Simulation summary

| Compound | Space group | Functional | B$_0$ [GPa] |
|---|---|---|---|
| tetragonal Al$_4$PAs$_2$Sb | I$\bar{4}$, no. 82 | GFN1-xTB (tight binding) | 70 |
| cubic Pt$_{12}$Sn$_3$Pb | Im$\bar{3}$m, no. 229 | PET-OMAD-S (machine-learned potential) | 199 |
| monoclinic TaNbI$_6$Br$_2$ | C2, no. 5 | rVV10 | 20 |
| monoclinic Ti$_2$TaAl$_9$ | C2/m, no. 12 | PET-MAD-S 1.6 (machine-learned potential) | 106 |
| orthorhombic ZrTa$_5$Mo$_6$ | Immm, no. 71 | PET-OMat-S (machine-learned potential) | 207 |
| monoclinic LaYSn$_2$ | Pm, no. 6 | DFT-r2SCAN | 64 |
| monoclinic K$_4$Pd$_2$Te$_3$Se | Cm, no. 8 | DFT-PBEsol | 25 |
| MnFeAl | P4/nmm | DFT-PBEsol | 174 |
| rhombohedral CoPtNi$_3$ | R3m, no. 160 | DFT-PBEsol | 238 |
| trigonal BaMgCu$_2$Si$_2$ | P$\bar{3}$m1, no. 164 | PET-OMAD-S (machine-learned potential) | 66 |
| La2RhPtP2 | P-6m2 | DFT-PBEsol | 127 |
| InGa5Al4P6Sb4 | C2 | SevenNet-0+D3(BJ) (machine-learned potential) | 67 |